Q: What does r2SCAN give for Hf10Si7 [P-31m] (remark: metallic, and in good metals electrons carry most of the heat)?
A: The bulk modulus divided by modulus of rigidity is 1.63, the longitudinal wave velocity is 5.00 km/s, the shear-wave speed c$_s$ is 2.90 km/s, the mean sound speed is 3.22 km/s, the Debye temp. is 366 K and the minimum lattice thermal conductivity is 0.87 W/m·K.

Q: What does r2SCAN+rVV10 give for the francium strontium bismuth antimonide Fr$_2$Sr$_2$BiSb [P4mm]?
A: The number of electrons in occupied 6s states per Bi atom is 1.8, the centroid of the occupied Bi 6s PDOS (E$_{VBM}$ = 0) is -9.19 eV, the number of electrons in occupied 6p states per Bi atom is 4.8, the centroid of the occupied Bi 6p PDOS (E$_{VBM}$ = 0) is -0.47 eV, the number of electrons in occupied 5s states per Sb atom is 1.8 and the centroid of the occupied Sb 5s PDOS (E$_{VBM}$ = 0) is -7.41 eV.

Q: What does r2SCAN give for the potassium technetium oxide K$_2$TcO$_4$ [C2/m]?
A: The ⟨q$_{Bader}$⟩(K) is 0.87 e, the ⟨q$_{Bader}$⟩(Tc) is 2.34 e and the ⟨q$_{Bader}$⟩(O) is -1.02 e.

Q: What does r2SCAN+rVV10 give for Ba$_4$Si$_2$Te$_5$Se$_3$ [P1]?
A: The m$_h$ at 6° to the (100) plane normal is 0.31 mₑ, the effective mass of holes in a direction inclined at 15° to [01$\bar{1}$] is 1.8 mₑ and the effective mass of holes in a direction inclined at 2° to [011] is 2.2 mₑ.

Task: estimate the r2SCAN result for MnFe2AuN [P4/mmm].
Answer: Mn 3d PDOS at E$_F$ (states/eV/Mn atom) 0.22, Fe 3d PDOS at E$_F$ (states/eV/Fe atom) 0.60, Au 5d PDOS at E$_F$ (states/eV/Au atom) 0.075 and N 2p PDOS at E$_F$ (states/eV/N atom) 0.094

Q: What does r2SCAN+rVV10 give for the mercury manganese telluride Hg$_3$MnTe$_4$ [P$\bar{4}$3m]?
A: The mean Mn spin moment together with the spin it induces in its surroundings is 5 μB.

Task: estimate the r2SCAN+rVV10 result for Sn$_2$Bi$_2$Te$_2$S$_3$ [P$\bar{3}$m1].
Answer: band gap pressure coefficient -133 meV/GPa, calculated dE_g/d ln V 4.65 eV, calculated slope of the minimum direct gap vs. ln(V/V$_0$) 4.65 eV and bulk modulus of elasticity 35.1 GPa

Q: What does r2SCAN give for LaZrTiIr2 [I-4m2]?
A: The g(E$_F$) is 0.80 per eV per atom.